| compound | theory | remark | standard-state reduction potential referenced to SHE [V] |
|---|---|---|---|
| aqueous half-reaction [GeCl2(OH)2(H2O)] + 2 e⁻ ⇌ [GeCl2(OH)2]²⁻ + H2O | ωB97M-V/C-PCM//B3LYP-D4 with no outer waters and a literature proton hydration energy | the same calculation in ωB97M-V/SMD missed its lab check | -0.23 |